According to PBE, PbAs2O6(11-20) (P-31m, trigonal) (5.0 Å thick film) has a surface energy of 0.35 J/m2.
At the rev-vdW-DF2 level, the (11-20) face of hafnium(III) nitride (HfN) (P63mc, hexagonal) (5.2 Å thick film) shows a surface energy of 1.44 J/m2.